Calculated properties

We ran r²SCAN on Co3S8 (R-3) and found that its bulk modulus is 101 GPa.